Simulation summary

At the r²SCAN level, PtTi₇C₅ (space group R3̄m) (intermediate pair configuration) shows a minimum Pt–Pt separation of 4.613 Å.

According to r²SCAN, Ni8PtSi3 (space group P-1) (middle pair) has a minimum Pt–Pt separation of 3.122 Å.

According to r²SCAN, Pd8PtTe6 (space group Cm) (close pair) has a minimum Pt–Pt separation of 2.844 Å.

At the r²SCAN level, PtPd₅Hf₁₀ (space group P4/mmm) (intermediate pair configuration) shows a minimum Pt–Pt separation of 4.627 Å.

According to r²SCAN, Al₃PtIr₁₄ (space group Pm) (two widely spaced dopants) has a minimum Pt–Pt separation of 4.658 Å.

According to GGA-PBEsol, Au₁₈Pt₂Pd₁₃ (space group P1) (close dopant pair) has a minimum Pt–Pt separation of 2.706 Å.

At the r²SCAN level, PtNb₆B₇ (space group P1) (close dopant pair) shows a minimum Pt–Pt separation of 2.999 Å.

According to r²SCAN, PtNi₅Co₂Fe₈ (space group I4̄2m) (intermediate pair configuration) has a minimum Pt–Pt separation of 3.307 Å.

According to GGA-PBEsol, PtAl₇Fe₈ (space group Cmmm) (intermediate pair configuration) has a minimum Pt–Pt separation of 4.046 Å.

At the r²SCAN level, Ga₃Pt₂Rh₁₀La₆As₉ (space group C2) (intermediate pair configuration) shows a minimum Pt–Pt separation of 4.228 Å.